Computed values

Mg2ZrAu4Ge (space group P4/mmm) by HSE06 => min. optical phonon freq. at Γ (imag. as negative) 42.76 cm-1
tetragonal rutile SnO2, +1.6% [110] uniaxial strain, lateral dimensions fixed by PET-OMat-S (machine-learned potential) => min. optical phonon freq. at Γ (imag. as negative) -40.34 cm-1
CuGa7 (space group Fm-3m), constrained to the AgGa7 lattice by PBEsol => min. optical phonon freq. at Γ (imag. as negative) -35.75 cm-1
Nb2TiSiC4 (space group P3m1), +2.4% uniaxial strain along [11-20], other dimensions held by PBEsol => min. optical phonon freq. at Γ (imag. as negative) 87.87 cm-1